First-principles data

## O-deficient site (V_O) with added H close to the a-HfO2/a-InGaZnO4 interface, 1.9 Å into the amorphous HfO2 from interface 1
HISS results
remark: one site in one model; one charge is only metastable; the passivant doesn't stay bonded at the defect; includes a wider rearrangement of the stack; the same calculation in HSE06 missed its lab check
transition level above valence band of amorphous InGaZnO4 (+3/+1): 4.69 eV